DFT results

- ScWN₃(001) surface [P2₁/m, monoclinic], 15.0 Å film: DFT (PBEsol) surface energy 1.05 J/m2